compound; space group; case; method; remark; result; expt.
BeCd2SeTe2; Imm2; on the lattice of BeZn2SeTe2; r²SCAN; doubtful; hole mass (harmonic mean over directions) 0.293 m_e; -
NpOSe; P4/nmm; +1.6% uniaxial strain along [100]; TASK; -; largest spin moment on one atom 3.371 μB; -
Ca4Bi2O; I4/mmm; +1.5% uniaxial strain along [100]; PET-MAD-S 1.6 (machine-learned potential); -; volume 27 Å³ per atom; -
Fe; Fm-3m; -; PBEsol+SOC; -; magnetic moment 0.4 μB per atom; Fe (Im-3m): saturation moment per atom 2.221 μB (extrapolated to 0 K)
RhIn3; P42/mnm; at 6 GPa; PET-OMat-S (machine-learned potential); -; volume 21 Å³ per atom; -
CuAgAl2S2Te2; C2; P1 order with 50% unlike pairs; PBEsol+D3(BJ); -; calculated band gap 0.9 eV; -
CaLaIrZn; Amm2; -2.25% uniaxial strain along [001], other dimensions held; HSE06; -; calculated band gap 0.0 eV; -
Mg4La4CdAg3In4; P-43m; -; r²SCAN; -; bulk modulus 56 GPa; -
MnCo3Pd2Ni2; P-4m2; -; PBEsol; -; "shear modulus (Hill average) 91.96 GPa; Young's modulus (Hill average) 240.0 GPa; elastic constant C11 276.2 GPa; elastic constant C12 167.0 GPa; elastic constant C13 169.8 GPa; elastic constant C33 280.3 GPa"; -
CrPt4; I4/m; on the lattice of CrRh4; r²SCAN; -; "mean distance to the nearest neighbour 2.653 Å; mean distance from the Pt site to its 12 nearest neighbours 2.689 Å"; -
Pb2Ti4O9F2; C2/m; -; LDA; -; electron effective mass 1.64 electron masses; -
La2AlSi; Amm2; -; PET-OMat-S (machine-learned potential); -; "shear modulus (Hill average) 32.43 GPa; Young's modulus (Hill average) 80.55 GPa; Poisson's ratio (Hill average) 0.242; longitudinal speed of sound in a polycrystal 4.341 km/s; transverse speed of sound in a polycrystal 2.532 km/s; elastic Debye temperature 277.6 K"; -
CH3Cl3Sn; Pnma; at 4 GPa; r²SCAN+D3(BJ); doubtful; hole mass (harmonic mean over directions) 1.173 m_e; -
ordered Ti2Al0.5Ga0.5; Cmmm; -; LDA; -; formation energy -0.3 eV per atom; -
V5CoGe2; P-4m2; on the lattice of V5CoSi2; PBEsol; -; density of states within about 0.2 eV of the Fermi level 0.755 states/eV per atom; -
Rb3KBe2Pb2; Pm; -; HSE06; -; calculated band gap 0.6 eV; -
CeRu2Sb2; I4/mmm; -; HSE06; doubtful: it includes the strain energy of another functional's geometry; formation energy -0.8 eV per atom; -
KAuSe2O8; P-1; -; PBEsol; -; volume 18 Å³ per atom; -
NaTaO3; Cmmm; -; EV93; -; hole mass (harmonic mean over directions) 2.212 m_e; -
CoRuAg14; Cmmm; -; r²SCAN; -; magnetic moment 0.2 μB per atom; -
SrCaZrVO6; F-43m; -; vdW-DF-C09; -; "density of states within about 0.2 eV of the Fermi level 0.313 states/eV per atom; spin polarisation near the Fermi level 86.32 %; largest spin moment on one atom 0.863 μB"; -
RbAlBiH; P3m1; -; MACE-MPA-0 (machine-learned potential); -; lowest optical phonon at the zone centre (negative if imaginary) 61.85 cm⁻¹; -
Nb7Pb; I4/mmm; -; MACE-MPA-0 (machine-learned potential); -; lowest optical phonon at the zone centre (negative if imaginary) 93.67 cm⁻¹; -
TiRuRhAl; F-43m; +2.4% biaxial strain in the (110) plane; HSE06; doubtful; calculated smallest direct gap 0.218 eV; -
TiFeNiAl; F-43m; -; mBEEF; doubtful; magnetic moment 0.2 μB per atom; -
Cs2PbTe2; Ibam; -; r²SCAN; -; formation energy -1.0 eV per atom; -
CuAlSTe; Ama2; -; rVV10; doubtful: it includes the strain energy of another functional's geometry; formation energy -0.5 eV per atom; -
PdCu2Ag; P4/mmm; -; EAM (force field); -; "shear modulus (Hill average) 31.44 GPa; Young's modulus (Hill average) 87.45 GPa; elastic constant C11 166.4 GPa; elastic constant C12 109.6 GPa; elastic constant C13 127.8 GPa; elastic constant C33 139.1 GPa"; -
KLiCrO4; I-4; +1% biaxial strain in the (001) plane; HSE06; doubtful; hole mass (harmonic mean over directions) 5.889 m_e; -
ordered Si0.1Ge0.9; I-4m2; -; r²SCAN; -; formation energy 0.0 eV per atom; -
Cs2CaSnO4; P1; -; HSE06; -; "density 5.774 g/cm³; mean distance to the nearest neighbour 2.336 Å; lattice constant a 6.888 Å; lattice constant b 7.873 Å; lattice constant c 9.189 Å"; -
Cu7Ag; Fm-3m; on the lattice of Pd7Ag; LDA; -; "density of states within about 0.2 eV of the Fermi level 0.336 states/eV per atom; elastic constant C11 66.91 GPa; elastic constant C12 38.24 GPa"; -